- oxidative addition reaction Ir(CH₂CHCH₂)(CO)₂ + HCl → IrH(CH₂CHCH₂)Cl(CO)₂ in the gas phase: PBE0-D3(BJ)//ωB97X-D3(BJ) (remark: the same calculation in ωB97M-V missed its lab check on activation energies) enthalpy of activation at 298 K (singlet pathway, from separated reactants) 28.3 kJ/mol